First-principles data

AuRh2Y2 (P4/mbm); MACE-MPA-0 (machine-learned potential); elastic tensor component C44 39.69 GPa; Hill-averaged Poisson ratio 0.382; polycrystalline longitudinal sound velocity 3.888 km s⁻¹; transverse acoustic velocity v_T in polycrystalline form 1.697 km s⁻¹; Debye temperature derived from elastic moduli 208.2 K
Ga2MgCa (P4/mmm); HSE06 hybrid DFT; density of states within about 0.4 eV of the Fermi energy 0.280 states/eV per atom
Ni2PdCo7 (P3m1); SevenNet-0 (machine-learned potential); bulk elastic modulus 171 GPa
ZrMnFeP2 (I-4m2), Sc substituting for Zr, 1 in 5; r2SCAN+SOC; substitution energy -0.29 eV
Hf5Si3 (P6_3/mcm), Ru atom occupying a Si lattice site, on 1 of 12 sublattice sites; r2SCAN meta-GGA; substitution energy 1.60 eV
Ta3Hf2(001) surface (C2/m), 11.6 Å thick; r2SCAN meta-GGA; density of states within about 0.2 eV of the Fermi energy 1.145 states/eV per atom
Zn2La4O(001) surface (I4/mmm), 21.8 Å thick; DFT (PBEsol); surface energy γ 0.73 J m-2
rhombohedral In2O3, Sr atom occupying an In lattice site, on 1 of 16 sublattice sites; r2SCAN meta-GGA; M_tot per cell 1 μ_B; largest local spin magnetic moment μ_spin 0.128 μ_B